Computed values

With r2SCAN ΔSCF, we obtain for a pair made of Mg on the In site and Ge on the In site in bixbyite In2O3 (charge 0, on the In site with 6 O at 2.18 Å and the In site with 6 O at 2.13 to 2.23 Å, atom: O with 1 Ge at 1.91 Å, 2 In at 2.17 to 2.23 Å and 1 Mg at 2.38 Å, 1.9 Å from the defect) (remark: such values missed their lab check) an O 1s binding energy shift with respect to the pristine bulk of -0.02 eV, an initial-state term of ΔEB(O 1s) (defective minus perfect crystal) of -0.15 eV and a core-hole screening component of the oxygen 1s XPS chemical shift vs. the defect-free crystal of 0.13 eV. With rev-vdW-DF2, we obtain for CH3F adsorbed on the (100) facet of NiAl with Al as the terminating layer a nearest surface Al distance from adsorbate F of 2.06 Å, a largest C-H bond length inside the adsorbate of 1.10 Å and a r(C–F) within the adsorbate of 1.46 Å. Calculations on a C atom (bonded to 3 H and C; one of 2 alike) of intact adsorbed AlMe2(OiPr) on silicon (100) surface in the 2×1 reconstruction with one fluorine atom bonded to each dimer atom (adsorption density 0.85 nm⁻²) with PBEsol ΔSCF on r2SCAN+rVV10 geometries (remark: its lab check passed, but had no case like this; at best metastable, as a reacted form is lower) yield a C 1s BE (vs. E_vac of the adsorbate-free surface, one-point calibration to experiment) of 290.77 eV. With rev-vdW-DF2, we obtain for an ordered monolayer of the alcohol C8H18O (R-OH → RO* + H*, R = octyl, H* on a surface anion) on bare rutile TiO2(110) (remark: not checked against measurements; sensitive to the slab's thickness; a small difference, which magnifies errors; at one density or more, protons moved, so the layer isn't quite the equation's product) an incremental reaction energy per added molecule (2.61 → 3.49 nm⁻², negative if exothermic) of -2.1 eV and an incremental reaction energy per added molecule (3.49 → 5.23 nm⁻², negative if exothermic) of -0.8 eV. With rev-vdW-DF2, we obtain for Rh(PF3)* → Rh* + PF3* on Rh(111) with 6.0 preadsorbed P atoms per nm² (in-plane cell area 1.01 nm²) (remark: this method puts whole depositions too far uphill; the surface itself rearranges) an energy of reaction with all species adsorbed separately of -0.07 eV. With r²SCAN, we obtain for the V_Mo–S complex in tetragonal MoSi2 in #139 (sulfur absorbed from gaseous S2 at a site bordered by 5 Si, counting the cost of creating the vacancy by moving one Mo to its elemental phase) (remark: not checked against measurements; vacancy energies converge slowly with the cell's size in this crystal) an E_sol (no ZPE) of 5.13 eV and a dissolution energy including zero-point vibrational energy of 5.16 eV. With TASK on r2SCAN geometries, we obtain for cubic SrTiO3 (Pm-3m) with Nb on 12.5% of the Ti sites (2.1×10²¹ cm⁻³) (periodic array of neutral dopants, at the undoped r2SCAN lattice, no spin-orbit coupling) (remark: not checked against measurements; forms that distort the whole host were lower) an impurity scattering potential for electrons (rms matrix element times cell volume) at q = 0.80 Å⁻¹ and 0.09 eV from the conduction band edge of 38 eV Å³. Calculations on a single Hf atom adsorbed on Fe(100) with RPBE yield a closest Fe separation at the diffusion saddle point (lowest-barrier hop) of 2.30 Å, a perpendicular height at the transition state for the most favourable hop, referenced to the clean surface's highest atom of 1.23 Å, a Bader charge in the transition state (TS) of the easiest hop of 0.76 e and an adatom spin moment magnitude (Hirshfeld) at the lowest-barrier hopping saddle point of 0.55 Bohr magnetons. Calculations on the ligand transfer F* + GeCl4 → Cl* + GeFCl3, which hands Cl to a top Mg atom (originally bonded to 5 F) on (110) MgF2 (surface area of 1.58 nm² per cell) with r2SCAN+rVV10 (remark: the saddle covers only part of the step) yield an atomic charge of the reacting F atom at the transition state from Bader analysis of -0.86 e, an atomic charge of the reacting Ge atom at the transition state from Bader analysis of 2.02 e and an atomic charge of the reacting Cl atom at the transition state from Bader analysis of -0.57 e. Calculations on an O atom (bonded to 2 In and 2 Zn; 3.43 Å from the defect) at interstitial H (charge -1; as a hydroxyl; nearest metals Zn at 2.5 Å, Zn at 2.6 Å, Zn at 2.6 Å, Ga at 2.7 Å and In at 2.7 Å) in amorphous 2:1:3 indium-gallium-zinc oxide with LAK on r2SCAN geometries (remark: such values missed their lab check; a learned potential made the glass; it may ionize in a larger cell; metals trap two of the electrons, and in HSE06 such forms are almost never as stable as charge +1; the sign means little, as η is near 1) yield a ¹⁷O quadrupolar coupling constant C_Q of -1.95 MHz. With transition-state theory on r2SCAN+rVV10, we obtain for the reaction GaEt3 → GaEt2* + Et* (dissociative adsorption) on clean TiN(100) (A = 1.16 nm² per surface cell) (remark: this method missed its lab check on barriers; a structure isn't fully relaxed) a log₁₀ of the first-order rate constant for reaction from the adsorbed state, in s⁻¹, at 100 °C of 2.5, a log₁₀ of the first-order rate constant for reaction from the adsorbed state, in s⁻¹, at 200 °C of 4.6, a log₁₀ of the first-order rate constant for reaction from the adsorbed state, in s⁻¹, at 300 °C of 6.1 and a log₁₀ of the first-order rate constant for reaction from the adsorbed state, in s⁻¹, at 400 °C of 7.1. With r²SCAN, we obtain for P42/mnm SnO2 with [Se_O] = 1.7×10²¹ cm⁻³ (3.12% of O sites) (supercell with periodic neutral dopants, lattice constants from r2SCAN for the undoped host, m site, no spin-orbit) (remark: not checked against measurements; another form is close in energy, and other methods may prefer it) a free-carrier-to-dopant ratio n_free/N_dop (carriers in host bands) of 0.00. With r2SCAN on HSE06 geometries, we obtain for F on C's site next to vanadium (V, which isn't a vacancy) on Si's site in 4H-SiC in P63mc (4H polytype, charge +2, spin 1, on the hexagonal site of C and the quasi-cubic site of Si, about C1 symmetry, nucleus: Si with 4 C at 1.87 to 1.90 Å, 3.14 Å from the atom with the most spin, mean of 2 alike) (remark: the isotropic part lacks core polarization) a ²⁹Si isotropic hyperfine coupling constant of -18.5 MHz and a ²⁹Si anisotropic hyperfine parameter b (with A∥ = a + 2b) of -1.28 MHz. With PBEsol on HSE06 geometries, we obtain for Al on Ge's site next to a vacancy of O in alpha-quartz GeO2 in P3121 (charge 0, spin 1/2, about C1 symmetry) a combined contribution of all aluminum atoms to the net spin magnetisation of 0.00 electrons, a combined contribution of all germanium atoms to the net spin magnetisation of 0.59 electrons and a combined contribution of all oxygen atoms to the net spin magnetisation of 0.40 electrons. Calculations on an O atom (bonded to 4 Hf at 2.08 to 2.20 Å; 2.7 Å from the defect's centre; 5.2 Å into the monoclinic HfO2 from the interface) at an O vacancy (charge -2; 5.9 Å into the monoclinic HfO2 from the interface) in a stack of amorphous SiO2 with a monoclinic HfO2(001) overlayer with r2SCAN ΔSCF on HSE06 geometries (remark: atoms' shifts narrowly missed their lab check; one small model of the interface) yield an O 1s core-level shift relative to the same atom in the defect-free structure of -0.58 eV. Calculations on gaseous WCl5(OSiMe3) (name: pentachloro(trimethylsiloxo)tungsten) with binary-encounter-Bethe (BEB) theory on Hartree-Fock orbitals with an ωB97M-V threshold (remark: not checked against measurements) yield a σ_max (total electron-impact ionization) of 31.4 Å² and an electron ionization (EI) cross-section peak energy of 74 eV. Calculations on the 15 O atoms (those within 4 Å of the defect) at an O vacancy (charge +2; the missing O was bonded to 1 Ga and 3 Zn; nearest metals Zn at 2.2 Å, Ga at 2.3 Å, Zn at 2.5 Å, Zn at 2.6 Å and Ga at 3.1 Å) in amorphous 1:3:6 indium-gallium-zinc oxide with r²SCAN (remark: not checked against measurements; a learned potential made the glass; includes a lasting rearrangement of the glass; without the cell's charged background, about 0.2 eV higher per unit of positive charge) yield a mean initial-state O 1s core-level shift (CLS) in binding energy vs. the same atoms without the defect of 0.03 eV. Calculations on the P6₃mc phase of ZnO with 1.39% of its oxygen atoms replaced by iodine (5.9×10²⁰ cm⁻³) (periodically repeated neutral dopants, lattice constants fixed at the undoped r2SCAN values, no SOC) with r²SCAN (remark: the same calculation in HSE06 missed its lab check) yield an EF − EV of 2.111 eV, a doping-induced increase in optical bandgap of 0.966 eV, an electron optical mass of 0.394 mₑ and a bare plasma energy of 1.43 eV. With rev-vdW-DF2, we obtain for Al(C2H5)3 on Al-terminated γ-TiAl(110) with 6.6 I nm⁻² preadsorbed (in-plane cell area 1.37 nm²) (remark: the surface itself rearranges; may include a further rebuilding of the surface) a largest Al-C bond length inside the adsorbate of 1.99 Å and a largest C-C bond length inside the adsorbate of 1.54 Å. With r²SCAN, we obtain for the Fd-3m germanium host with titanium impurities at 3.12% occupancy of the Ge site (1.4×10²¹ cm⁻³) (periodic neutral impurities, r2SCAN lattice of the undoped host, spin-orbit coupling neglected, conduction band minimum taken at the L point) (remark: not checked against measurements) a theoretical mean in-gap impurity-band position ⟨EIB⟩ − E_VBM of 0.76 eV, a theoretical lowest energy of the dopant-induced band in the gap, referenced to the top of the valence band of 0.56 eV, a theoretical upper edge of the dopant-induced band in the gap with respect to the valence-band maximum of 0.82 eV, a filling fraction of the dopant-induced band in the gap of 0.0 %, a fraction of the in-gap impurity band localized on Ti of 72 % and a percentage of the dopant-induced band in the gap residing on the atoms next to titanium of 5 %. Calculations on a Zn atom (bonded to 5 O; 3.85 Å from the defect) at an O vacancy holding one H (charge +1; as H on metal; the missing O was bonded to 4 In; nearest metals In at 1.9 Å, In at 2.1 Å, In at 2.4 Å, In at 2.6 Å and In at 3.3 Å) in amorphous In-Zn oxide (In:Zn = 2:1) with LAK on r2SCAN geometries (remark: such values missed their lab check; a learned potential made the glass; the sign means little, as η is near 1) yield a QCC C_Q for Zn-67 of 19.0 MHz. With HSE06 on r2SCAN geometries, we obtain for an In atom (bonded to 6 O; 3.47 Å from the defect) at an O vacancy holding one H (charge -1; as H on metal; the missing O was bonded to 1 In and 2 Ga; nearest metals Ga at 2.0 Å, Ga at 2.2 Å, In at 2.3 Å, In at 2.8 Å and In at 3.5 Å) in In-Ga-O in the amorphous phase (In:Ga at. ratio 1:1) (remark: such values missed their lab check, which had only other elements; a learned potential made the glass; metals trap two of the electrons, and in HSE06 such forms are almost never as stable as charge +1; includes a lasting rearrangement of the glass) a ¹¹⁵In nuclear quadrupole coupling constant (C_Q) of -232 MHz. With r2SCAN+rVV10, we obtain for a single hafnium atom on the ruthenium (0001) surface covered by a full monolayer of hydrogen at fcc hollow sites a closest H separation at the diffusion saddle point (lowest-barrier hop) of 2.13 Å, a perpendicular height at the transition state for the most favourable hop, referenced to the clean surface's highest atom of 0.91 Å, a Bader charge in the transition state (TS) of the easiest hop of 1.38 e and an adatom spin moment magnitude (Hirshfeld) at the lowest-barrier hopping saddle point of 0.00 Bohr magnetons. With DD-PBE0 on HSE06 geometries, we obtain for a pair made of a missing O atom and Ti on the Hf site in ferroelectric orthorhombic HfO2 (charge -1, spin 1/2, on the O site with 4 Hf at a mean 2.18 Å, about C1 symmetry, nucleus: Ti with 6 O at 1.99 to 2.56 Å, part of the defect and with the most spin) (remark: transition-metal guests' couplings missed their lab check; the electron may be partly the host's own; the orbital term is left out, and may be large) an axial component of the ⁴⁷Ti hyperfine tensor, (A∥ − a_iso)/2 of 15.5 MHz.